Simulation summary

HfSiC2 (P-4m2), -0.75% biaxial strain in the (001) plane; DFT (PBEsol); shear modulus (Hill average): 33.89 GPa; Young's modulus (Hill average): 95.72 GPa; elastic constant C11: 338.9 GPa; elastic constant C12: 61.24 GPa; elastic constant C13: 135.2 GPa; elastic constant C33: 298.5 GPa